Computed values

compound & symmetry & case & method & shortest N–S separation, defect charge +1 [Å] & off-center distance of the N dopant, charge state +1 [Å] & shortest N–Zn separation, defect charge -1 [Å] & off-center distance of the N dopant, charge state -1 [Å] \\
\hline
Zn4SeS3 & P-43m & N on Se's site, an ordered alloy & DFT-HSE06 & 1.82 & 1.14 & 1.96 & 0.01 \\